1. monoclinic Cs2ICl5 (#11): r2SCAN ΔH_f -1.28 eV/atom
2. tetragonal TaZnSr2O6 (#87): r2SCAN+rVV10 ΔH_f -2.80 eV/atom